When In₅AlAs₂Sb₄ in No. 156 (-2% (0001) biaxial strain) is calculated with DFT (PBEsol), the strain energy per atom is 7.781 meV/atom and the mean in-plane stress (negative in compression) is -2.034 GPa.

We ran MACE-MPA-0 (machine-learned potential) on Ti2Ag in I4/mmm (-2% uniaxial strain along [100]) and found that its strain energy per atom is 3.249 meV/atom and its uniaxial stress (tension positive) is -3.014 GPa.

When wurtzite AlN in No. 186 (+3.38% [0001]/[112̄0] shear strain) is calculated with DFT (r2SCAN), the strain energy per atom is 4.572 meV/atom and the tangential stress is 4.162 GPa.

When RbInO₂ in No. 166 (uniaxially strained by +1.5% along [0001]) is calculated with SevenNet-0 (machine-learned potential), the strain energy per atom is 1.476 meV/atom and the uniaxial stress (tension positive) is 1.942 GPa.

When Cd₅SeTe₄ in No. 160 ((0001) plane strained biaxially by -3%, remaining dimensions unchanged) is calculated with DFT (PBEsol), the strain energy per atom is 19.56 meV/atom and the mean in-plane stress (negative in compression) is -3.378 GPa.

When MgZn₃S₂Te₂ in No. 5 (uniaxially strained by -1.6% along [100]) is calculated with DFT (PBEsol), the strain energy per atom is 1.024 meV/atom and the uniaxial stress (tension positive) is -0.839 GPa.

We ran PET-OMat-S (machine-learned potential) on CdCN₂ in No. 166 ((112̄0) plane strained biaxially by +3%, remaining dimensions unchanged) and found that its strain energy per atom is 16.70 meV/atom and its mean in-plane stress (negative in compression) is 6.018 GPa.

When 1T-PtS₂ (-1.5% (101̄0) biaxial strain) is calculated with optB88-vdW, the strain energy per atom is 3.070 meV/atom and the mean in-plane stress (negative in compression) is -1.758 GPa.